DFT results

| Compound | Space group | Functional | Result |
|---|---|---|---|
| RhAg3Cu4 | I4/mmm | r²SCAN | lowest optical phonon at the zone centre (negative if imaginary) 97.86 cm⁻¹ |
| Sn2C3 | Imma | rVV10 | volume 19.5 Å³/atom |